Simulation summary

formula, symmetry, functional, remark, highest zone-center phonon [cm-1]
LuTe, "P-6m2, No. 187", r²SCAN, without LO-TO splitting, 153
InCuHfSe3, Cmcm, r²SCAN, without LO-TO splitting, 213
InAuTi, "F-43m, No. 216", WC, without LO-TO splitting, 202
Al2GaInSb4, "P-4m2, No. 115", PET-MAD-S 1.6 (machine-learned potential), without LO-TO splitting, 322